DFT results

## Ca-doped m-Hf$_{0.5}$Zr$_{0.5}$O$_{2}$ (P21/c), 3.12 cat% Ca, with 1.56% compensating O vacancies, in-plane cell vectors of the polar phase's (111) plane scaled by +2% biaxial strain, own orientation of lowest energy, one special quasi-random Zr$_{16}$Hf$_{15}$CaO$_{63}$ cell
r2SCAN+rVV10 results
mean Ca charge state from Bader partitioning, positive for electron loss: 1.57 e
mean Hf charge state from Bader partitioning, positive for electron loss: 2.72 e
mean Zr charge state from Bader partitioning, positive for electron loss: 2.68 e
mean O charge state from Bader partitioning, positive for electron loss: -1.35 e